DFT results

crystal, symmetry, system, functional, remark, result, measured
Ag2ZnPbS4, I-42m, +2.4% biaxial strain in the (100) plane, PBEsol, doubtful, D(E) averaged from about 0.2 eV below to about 0.2 eV above EF 0.277 states/eV per atom, -
orthorhombic Ag2CuSn, "Pmm2, no. 25", -1.6% isotropic strain within the (001) plane, PBEsol, doubtful, E_strained − E_unstrained 3.013 meV/atom, -
bismuth telluride, -, "sheet, +1% equibiaxial in-plane strain", PBE+D3, -, ionization energy 5.5 eV, -
In3GaSe2S2, R3m, +1% biaxial strain in the (0001) plane, PBE+D3(BJ), -, effective mass of electrons 0.15 m_e, -
monoclinic AlB2N3, "Cm, no. 8", "ε_[001] = +2%, uniaxial", r2SCAN, -, "calculated direct gap Eg,dir 4.010 eV", -
tetragonal MnFeCoNi, "P4mm, no. 99", -, PET-OMat-S (machine-learned potential), -, K0 80 GPa, -
tetragonal CuInGeSe4, "I-4, no. 82", -2% isotropic strain within the (001) plane, AM05, -, E_strained − E_unstrained 2.386 meV/atom; average in-plane stress (tensile positive) -0.752 GPa, -
orthorhombic HfGe3O8, "Cmmm, no. 65", -, r2SCAN, -, harmonic mean of the directional hole effective masses 1.587 m_e, -
VReS4, -, sheet, GLLB-SC, -, effective mass of electrons 0.51 m_e, -
Sc2PbZrO6, R32, -, MACE-MPA-0 (machine-learned potential), -, lowest zone-center optical phonon frequency (negative if imaginary) -253.8 cm⁻¹, -
orthorhombic CdZn2O3, "Imm2, no. 44", -0.75% isotropic strain within the (001) plane, PET-MAD-S 1.6 (machine-learned potential), -, lowest zone-center optical phonon frequency (negative if imaginary) 76.60 cm⁻¹, -
trigonal ordered SnS0.5Se1.5, "P3m1, no. 156", -, LDA, -, "calculated direct gap Eg,dir 0.779 eV", -
NaCl-type strontium telluride, -, "ε_[111] = -1%, uniaxial", PBE, -, average high-frequency dielectric constant 5.955; directionally averaged long-wavelength refractive index 2.440; optical anisotropy Δn (ne − no) -0.005, unstrained SrTe (Fm-3m): refractive index = 2.367 (at 656 nm)
Sr3Ti2SnO9, P4/mmm, -, optB88-vdW, -, E_f -3.2 eV atom⁻¹, -
trigonal TiWS3Se, "P3m1, no. 156", +0.75% isotropic strain within the (0001) plane, PBE+D3(BJ), doubtful, D(E) averaged from about 0.2 eV below to about 0.2 eV above EF 0.282 states/eV per atom, -
rhombohedral ordered CdS0.5Te0.5, "R3m, no. 160", -, PET-MAD-S 1.6+D3(BJ) (machine-learned potential), -, cell volume per atom 29 Å3/atom, -
monoclinic TiTaMoSi6, "P2, no. 3", -, PBEsol, -, E_f -0.6 eV atom⁻¹, -
cubic perovskite strontium zirconate, -, -, GW (G0W0@PBE), -, "calculated direct gap Eg,dir 5.229 eV", -
trigonal RhCo4Ni, "P3m1, no. 156", at p = 6 GPa, LDA, -, D(E) averaged from about 0.2 eV below to about 0.2 eV above EF 1.351 states/eV per atom; spin polarisation in the vicinity of the Fermi level -33.22 %; maximum atom-resolved spin moment 1.625 Bohr magnetons, -
triclinic ordered Ga0.625Al0.375N, "P1, no. 1", -, PET-MAD-S 1.6 (machine-learned potential), -, energy relative to the Cm ordering with 50% unlike pairs -1.081 meV/atom, -
monoclinic ordered CaSe0.75Te0.25, "Cm, no. 8", -, PBEsol, -, cell volume per atom 36 Å3/atom, -
monoclinic ordered In0.25Ga0.5Al0.25P, "Cm, no. 8", at p = 1.5 GPa, LAK, -, calculated bandgap energy 2.2 eV, -
rhombohedral Ga3Al2Sb3Bi2, "R3m, no. 160", -2% isotropic strain within the (0001) plane, PBEsol, -, unit-cell edge length a 4.305 Å; lattice parameter c 54.37 Å; mass per unit volume 5.974 g/cm3; nearest-neighbor distance averaged over all atoms 2.655 Å; minimum first-shell coordination distance d_min of Ga 2.638 Å; d_max from Ga to its first coordination shell 2.725 Å, -
wurtzite boron nitride, -, "-3% (10-10) biaxial strain, out-of-plane dimension fixed", PBEsol, -, nearest-neighbor distance averaged over all atoms 1.527 Å; minimum first-shell coordination distance d_min of N 1.527 Å; d_max from N to its first coordination shell 1.547 Å, -